* GaN, vacancy–fluorine complex (v_Ga–F_i), charge +1, spin 3/2, about C3v symmetry, nucleus: Ga with 4 N at 1.94 to 1.96 Å, 4.71 Å from the atom with the most spin, mean of 6 alike: HSE06 (remark: a state with opposed spins is lower; the ground state is unsure) ⁶⁹Ga quadrupolar coupling constant CQ 2.42 MHz, electric field gradient asymmetry parameter 0.76, Voronoi atomic spin population ρ 0.003 electrons, p-orbital spin population in the atom's PAW sphere 0.003 electrons, integrated d spin density inside the atomic PAW sphere 0.001 electrons